Computed values

crystal; symmetry; system; theory; remark; V/N [Å^3/atom]
K2TlVSe4; I-42m; +2% uniaxial strain along [001]; HSE; -; 31.7
SiSSe; Ima2; +1% (010) biaxial strain; PET-OMAD-S+D3(BJ) (machine-learned potential); doubtful: it relaxed to a cell whose proportions differ from the given one's by over 8%; 23.8